Calculated properties

Compound  Space group  Method  Calculated energy band gap [eV]
AlCsO$_2$  P2/m, monoclinic  r2SCAN meta-GGA  4.83